| Formula | System | Method | Remark | Infrared intensity per cell for polarization perpendicular to the surface [km/mol] |
|---|---|---|---|---|
| OH-terminated amorphous SiO2 (4.1 OH nm⁻²) | band of the bend of OH bonded to Hf and Si (the lower in wavenumber of 2 such; one mode per cell) at the reacting site before the step (O)2HfCl2* + H2O → (O)2HfCl(OH)* + HCl (earlier: HfCl4 binds at O-H and loses Cl as HCl, then the grafted group loses Cl as HCl to another O-H), A_cell = 1.5 nm² | HSE06-D3(BJ) | not checked against measurements; one small patch, and a learned potential made the glass; less sure, as it couples to atoms that were held | 15 |